Calculated properties

| formula | case | method | remark | result |
|---|---|---|---|---|
| W(110), with half a layer of O in threefold hollows (2×1) | reaction Ru(EtCp)2 → C14H17Ru* + H* (by C-H scission, on the surface's metal atoms; Ru(EtCp)2 = bis(ethylcyclopentadienyl)ruthenium) at a full inhibitor layer of (dimethylamino)trimethylsilane (bound by SiMe3(NMe2) → SiC3H9* + C2H6N*; 1.2 per nm²), less one molecule per cell,, 1.70 nm² cell | r2SCAN+rVV10 | - | d(C–H) of the reacting pair at the TS 1.57 angstrom; d(H–W) of the reacting pair at the TS 2.12 angstrom; d(C–W) of the reacting pair at the TS 2.27 angstrom |
| Cu(111) (clean surface) | (tert-butylimido)tris(dimethylamido)tantalum adsorbed, 1.48 nm² cell, gas at 10 Pa | transition-state theory on optB88-vdW//r2SCAN+rVV10 | not checked against measurements | log10 θeq of the intact molecule at 250 °C, neglecting reactions -3.9 |
| TiN(111), with a full layer of O in the places of the next N, and H on one O in three | reaction Ru(cymene)(chd) → C16H21Ru* + H* (by C-H scission; Ru(cymene)(chd) = (1,3-cyclohexadiene)(p-cymene)ruthenium), 0.93 nm² cell | RPBE//r2SCAN+rVV10 | not checked against measurements | final-state energy with products adsorbed, relative to reactants at infinite separation 2.96 eV |
| Ru(0001) (clean surface) | reaction Ru(EtCp)2 → C14H17Ru* + H* (by C-H scission; Ru(EtCp)2 = bis(ethylcyclopentadienyl)ruthenium) at a full inhibitor layer of 1-hexene (bound by BuCHCH2 → C6H11* + ½ H2; 4.4 per nm²), 1.57 nm² cell | r2SCAN+rVV10 | not checked against measurements | TS energy relative to separated reactants 1.27 eV; ΔE‡ (from the adsorbed state) 2.06 eV; inhibitor-induced shift in transition-state energy (inhibited minus uninhibited surface, each at its best site) 3.56 eV; final-state energy with products adsorbed, relative to reactants at infinite separation 0.50 eV |
| monoclinic HfO2(-111) hydroxylated to 2.3 OH/nm² at terminal sites and 2.3 OH/nm² at bridging sites | reaction HfCp(NMe2)3 → Hf(C5H5)(NMe2)2* + NMe2* (HfCp(NMe2)3 = (cyclopentadienyl)tris(dimethylamido)hafnium), 1.31 nm² cell, gas at 10 Pa | transition-state theory on HSE06-D3(BJ)//r2SCAN+rVV10 | r2SCAN+rVV10 missed its lab check on sticking probabilities; with estimated vibrations | log k (base 10, k in s⁻¹) for the surface reaction from the adsorbed state at 250 °C 9.1 |
| amorphous SiO2 with 4.1 OH per 100 Å² of surface | reaction [C8H17O3P]H* + HfCp(NMe2)3 → [C8H17O3P]Hf(C5H5)(NMe2)2* + HNMe2 (HfCp(NMe2)3 = (cyclopentadienyl)tris(dimethylamido)hafnium) at a full inhibitor layer of octylphosphonic acid (bound by OctPO3H2 + OH* → PC8H18O3* + H2O; 4.1 per nm²), 1.45 nm² cell | HSE06-D3(BJ)//r2SCAN+rVV10 | not checked against measurements; from a constrained structure, not a true saddle; one patch of a glass that a learned potential made; the slab has a lower form | TS energy relative to separated reactants 4.25 eV; ΔE‡ (from the adsorbed state) 4.93 eV |